formula; space group; case; theory; remark; result
bixbyite In₂O₃; -; Ga_In–N_O complex, charge +3, spin 1, on the In site with 6 O at a mean 2.19 Å, about C1 symmetry, nucleus: In with 5 O at 2.09 to 2.17 Å, 2.87 Å from the atom with the most spin; PBEsol on HSE06 geometries; the ground state is unsure; "CQ(¹¹⁵In) 221 MHz; net spin within the atom's Voronoi cell 0.014 electrons"
rutile SnO2; P42/mnm; In on Sn's site next to In on Sn's site, charge +1, spin 3/2, about C1 symmetry, nucleus: In with 6 O at 2.06 to 2.29 Å, part of the defect, 2.22 Å from the atom with the most spin; r2SCAN on HSE06 geometries; "a lower, rearranged state exists; a state with opposed spins is lower; the ground state is unsure"; "CQ(¹¹⁵In) 144 MHz; net spin within the atom's Voronoi cell -0.009 electrons"
α-GaN; -; In_Ga–Mn_Ga complex, charge -1, spin 5/2, about Cs symmetry, nucleus: In with 4 N at 2.08 to 2.11 Å, part of the defect, 3.21 Å from the atom with the most spin; HSE06 hybrid DFT; -; "CQ(¹¹⁵In) -76.4 MHz; EFG asymmetry (Vxx − Vyy)/Vzz 0.25; net spin within the atom's Voronoi cell 0.006 electrons; site-projected net spin of s character (PAW sphere) 0.001 electrons; p contribution to the site's PAW-sphere spin magnetisation 0.001 electrons; d-orbital spin population in the atom's PAW sphere 0.003 electrons"
monoclinic InGaZnO₄; P2/m; Mn_Ga center, Ga and Zn ordered in rows, charge -1, spin 5/2, about Cs symmetry, nucleus: In with 6 O at 2.17 to 2.23 Å, 3.66 Å from the atom with the most spin; DD-PBE0 on HSE06 geometries; -; "CQ(¹¹⁵In) 185 MHz; net spin within the atom's Voronoi cell 0.002 electrons"
monoclinic HfO₂; P2₁/c; In_Hf–Liᵢ complex, charge +1, spin 1/2, about C1 symmetry, nucleus: In with 7 O at 2.11 to 2.46 Å and 1 Li at 2.36 Å, part of the defect, 4.44 Å from the atom with the most spin; HSE06 hybrid DFT; -; "CQ(¹¹⁵In) 180 MHz; EFG asymmetry (Vxx − Vyy)/Vzz 0.63; net spin within the atom's Voronoi cell 0.003 electrons; site-projected net spin of s character (PAW sphere) -0.005 electrons; d-orbital spin population in the atom's PAW sphere 0.008 electrons"